C4H5N3Se (P-1); HSE03+SOC; calculated Eg^dir 4.348 eV; orientationally averaged effective hole mass (harmonic average) 3.465 m₀
Zn4MgS4Te (Imm2); M05; calculated Eg^dir 3.153 eV
ScGeIO6 (P312); LDA (remark: doubtful: the cell's symmetry or starting geometry may have kept it from a lower structure); calculated Eg^dir 1.356 eV
AgH4WNTe4 (I-4); TPSSh; calculated Eg^dir 1.366 eV
COTe (R3m); r2SCAN+D3(BJ); calculated Eg^dir 3.341 eV
C16Co2F24S8 (P-1); HSE06; calculated Eg^dir 1.596 eV
Nb3TeI7 (P3m1), +1.6% uniaxial strain along [11-20]; r2SCANh; calculated Eg^dir 1.172 eV
Si (P42/mnm); LC-ωPBE; calculated Eg^dir 6.541 eV; 50th-percentile optical transition energy 9.166 eV [measured: Si (Fd-3m): smallest direct gap = 3.5 eV (298 K, at zone centre)]
face-centered cubic argon, at 6 gigapascals; HSE06+D3; calculated Eg^dir 11.08 eV; orientationally averaged effective hole mass (harmonic average) 1.449 m₀ [measured: Ar (fcc, Fm-3m) at ambient pressure: band gap = 14.2 eV]
C4H12Ag2N4O8Pt (P21/c), at 2 gigapascals; rVV10; calculated Eg^dir 0.849 eV
Al2LuCNO (R-3m); PBEsol; calculated Eg^dir 1.159 eV
Ga3InTe2Se2 (Cm), uniaxial [010] strain of -3%, laterally clamped; HSE06+D3; calculated Eg^dir 1.135 eV; energy difference ΔE with respect to the unstrained lattice 7.082 meV/atom; uniaxial stress (tension positive) -2.506 GPa
NaC9H7O7 (P-1), [001] axis strained uniaxially by -0.5%; HSE06; calculated Eg^dir 4.488 eV
BeZn2Se2Te (P3m1), +2.25% biaxial strain in the (10-10) plane; DD-r2SCANH; calculated Eg^dir 1.572 eV
Cd5Pb3S8 (P3m1); PBEsol; calculated Eg^dir 1.270 eV
C16H4Cl4P4 (P-1); r2SCAN; calculated Eg^dir 1.454 eV
In4ZnMgO8 (Amm2); mBJ; calculated Eg^dir 2.985 eV
Li2TiF6 (P42/mnm), at 3 GPa; PBEsol; calculated Eg^dir 4.556 eV
GaInZnSe3Te (P1), [100] axis strained uniaxially by +2.4%; HSE06; calculated Eg^dir 1.940 eV; orientationally averaged effective hole mass (harmonic average) 0.354 m₀; energy difference ΔE with respect to the unstrained lattice 1.498 meV/atom; uniaxial stress (tension positive) 0.835 GPa
WO3 (P4/nmm); r2SCAN50; calculated Eg^dir 4.727 eV [measured: WO3 (P21/c): smallest direct gap = 3.5 eV (direct optical gap, photoelectrochemical)]
HfTeHI (R3m), shear strain of +4.5% between the [1-100] and [0001] directions; HSE06+D3; calculated Eg^dir 2.662 eV; orientationally averaged effective hole mass (harmonic average) 0.552 m₀; energy difference ΔE with respect to the unstrained lattice 1.181 meV/atom; shear stress σs 0.401 GPa
HfZrO4 (I41/a), +1% biaxial strain in the (001) plane, other dimensions held; r2SCAN; calculated Eg^dir 4.787 eV
α-soda ash, biaxial ε∥ = -1%, (0001) plane; LDA; calculated Eg^dir 3.204 eV
KAuCdS2 (P2/c), on the lattice of KAuCdSe2; AM05; calculated Eg^dir 2.313 eV
C6H3I2NO3 (P-1); PBEsol; calculated Eg^dir 1.727 eV
C24H16S2 (P21/c); optB88-vdW; calculated Eg^dir 1.921 eV
HgZnSSe (P3m1), biaxial ε∥ = -1.5%, (10-10) plane; M11; calculated Eg^dir 5.588 eV
Hg2Mg2SSe3 (R3m), [1-100] axis strained uniaxially by -0.75%; TASK; calculated Eg^dir 0.962 eV
Zn2HgCdTe4 (Pm), biaxial ε∥ = +1.2%, (001) plane; r2SCAN; calculated Eg^dir 0.687 eV
Na2MgHgF6 (R3); HSE06; calculated Eg^dir 4.442 eV
GeI3 (R-3), at 8 gigapascals; LDA; calculated Eg^dir 1.219 eV
LiAgC2 (P-6m2), +3% biaxial strain in the (0001) plane; HSE06; calculated Eg^dir 3.523 eV; orientationally averaged effective hole mass (harmonic average) 1.335 m₀; energy difference ΔE with respect to the unstrained lattice 4.124 meV/atom; average in-plane normal stress (+ tensile, − compressive) 1.359 GPa